{"formula": "AgCu2Ge", "sg": "Pm", "case": "uniaxial strain ∥ [010]: -1.5%", "xc": "PBE", "remark": "doubtful", "energy relative to the unstrained cell [meV/atom]": 0.736}
{"formula": "CuAu-ordered GaInP2", "sg": "P-4m2", "xc": "GFN1-xTB (tight binding)", "lowest optical phonon at the zone centre (negative if imaginary) [cm⁻¹]": 69.15}
{"formula": "Ti2CN", "sg": "R-3m", "xc": "GFN1-xTB (tight binding)", "energy relative to the P-3m1 order [meV/atom]": -16.53}
{"formula": "ordered ZnS0.2Te0.8", "sg": "R3m", "xc": "PBE", "volume [Å³/atom]": 27.6}
{"formula": "Mg2ZnO3", "sg": "P-3m1", "case": "uniaxial strain ∥ [0001]: -1.2%", "xc": "PBE", "mean transverse strain [%]": 0.246}
{"formula": "RuFe6", "sg": "C2/m", "xc": "LDA", "theoretical band gap [eV]": 0.00}
{"formula": "LiPd4AgAl2", "sg": "R-3m", "xc": "PBEsol", "volume [Å³/atom]": 14.1}
{"formula": "Sr2ZrGeO6", "sg": "Fm-3m", "xc": "revPBE", "remark": "doubtful", "hole mass (harmonic mean over directions) [m_e]": 1.233}
{"formula": "LiZrZn2", "sg": "Fm-3m", "case": "at 2 GPa", "xc": "r²SCAN", "density of states within about 0.2 eV of the Fermi level [states/eV per atom]": 0.404, "mean Fermi velocity [10⁵ m/s]": 5.961}
{"formula": "Mn2AuZn", "sg": "P4/mmm", "case": "+2% uniaxial strain along [110], other dimensions held", "xc": "PBEsol", "mean distance to the nearest neighbour [Å]": 2.634, "shortest distance from Mn to its first shell of neighbours [Å]": 2.612, "longest distance from Mn to its first shell of neighbours [Å]": 3.202}
{"formula": "rutile-type ZrO2", "sg": "P42/mnm", "xc": "PBE", "energy of formation [eV/atom]": -3.34, "observed": "ZrO2 (phase not stated): formation enthalpy -1097.5 kJ/mol (single crystal, 298.15 K, combustion calorimetry)"}
{"formula": "Mg6CdZnSe8", "sg": "Cmmm", "case": "+1% isotropic strain within the (100) plane", "xc": "CHGNet 0.3.0 (machine-learned potential)", "volume [Å³/atom]": 21.2}